At the r²SCAN level, the (110) surface plane of TiTa2Se4 (space group C2/m) (13.1 Å thick) shows a work function of 4.41 eV. According to r2SCAN+rVV10+SOC, a neutral vacant zinc site (Va_Zn) (next to 4 Se) in CdZn3S2Se2 (space group P-4m2) (32-atom simulation cell, with respect to the elemental phases) (remark: doubtful: it includes the strain energy of another functional's geometry) has a defect formation energy of 3.84 eV. At the M11 level, a bismuth dopant on a tellurium site (Bi_Te) in SbTeBr (space group C2/m) (1 out of 12) shows a calculated widest gap near the Fermi level of 1.855 eV and a calculated gap between filled and empty levels of 0.000 eV. According to HISS, B5As3Sb2 (space group C2) has a calculated band gap of 1.89 eV. According to GAM, a neutral Si vacancy in SrAlSiN3 (space group P21) (48-atom cell) (remark: doubtful: the moment doesn't fit the electron count, so bands are partly filled on this k-mesh) has a net spin moment of the cell of 3.892 μB and a largest spin moment on one atom of 0.644 μB. According to HSE, a selenium dopant on an antimony site (Se_Sb) in Zn2Sn2P3Sb (space group C2) (1 out of 4) has a calculated gap between filled and empty levels of 0.000 eV. At the AM05 level, a zinc dopant on an aluminum site (Zn_Al) (site 3 of 4) in ordered AlP0.25As0.75 (space group Pmn2_1) (1 out of 16) shows a calculated widest gap near the Fermi level of 1.316 eV and a calculated gap between filled and empty levels of 0.000 eV. According to HSE, a slab model of the (001) surface of LiInF3 (≈13-Å-thick layer with the outermost In substituted by Ga, indices in the ordered crystal's lattice basis) (remark: doubtful: this k-mesh is coarse for a metal) has a work function of 5.47 eV. At the GGA-PBEsol level, a neutral vacant oxygen site (Va_O) in H4FeO2Br2 (space group C2/m) (36-atom simulation cell) (remark: doubtful) shows a calculated widest gap near the Fermi level of 0.478 eV. According to MS-B86bl, a lead dopant on an indium site (Pb_In) (site 2 of 3) in LaCu6In6 (space group C2/m) (1 out of 12) has a density of states within about 0.4 eV of the Fermi level of 0.285 states/eV per atom. At the HSE level, the (110) surface of CaSc2In3 (space group P4/mmm) (10.1 Å film) shows a calculated band gap of 0.00 eV. At the LDA level, the (010) surface plane of La8Al2Ge (space group C2/m) (7.8 Å thick) shows a work function of 3.36 eV. According to SevenNet-0 (machine-learned potential), neutral antisite zirconium on the cobalt sublattice (Zr_Co) (6-fold site) in Zr4Co7Ge6 (space group Im-3m) (34-atom simulation cell, with respect to the elemental phases) has a defect formation energy of 0.25 eV. At the r²SCAN level, neutral antisite bismuth on the sodium sublattice (Bi_Na) (site 2 of 2) in Na4Ag2SbBi (space group Amm2) (32-atom simulation cell) shows a mean outward shift of the defect site's first shell of neighbours of 0.005 Å and a largest shift of a host atom of 0.151 Å. At the AM05 level, MnRh5Se8 (space group I-4m2) shows a density of states within about 0.4 eV of the Fermi level of 0.533 states/eV per atom, a spin polarisation near the Fermi level of 4.04 % and a largest spin moment on one atom of 3.579 μB. At the PET-MAD-S 1.6 (machine-learned potential) level, a neutral Ge vacancy in Sn2GeSi (space group P63mc) (32-atom cell, from the pure elements) shows a defect formation energy of 0.44 eV.